formula; space group; system; theory; result
barium iron fluoride BaFeF5; P2_1/c, no. 14; T = 300 K; r2SCAN+U; "lattice thermal conductivity 1.1 W/mK; κL (isotopically pure) 1.1 W/mK; phonon thermal conductivity for a grain size of 100 nm 1.0 W/mK; phonon thermal diffusivity 0.48 mm²/s; ρc_v 2.34 MJ/(m³ K); mode-heat-capacity-weighted average anharmonic linewidth as a percentage of frequency 4.8"
AgSnO(AsO4); C2/c, no. 15; -; DFT-r2SCAN; "closest As–O contact distance 1.69 Å; closest Sn–O contact distance 1.96 Å; closest Ag–O contact distance 2.29 Å"
C5H5BF4KNO; Pbcm, no. 57; -; r2SCAN+rVV10; mass-specific isochoric heat capacity at 298 K 1.01 J/g·K
Sr2Cu2TeSF2; P4mm, no. 99; -; DFT-HSE06; "ion-clamped dielectric constant 5.10; index of refraction 2.26; optical anisotropy Δn 0.347; below-bandgap Fresnel reflectance 0.149; electronic polarizability volume 20.7 Å³ per formula unit"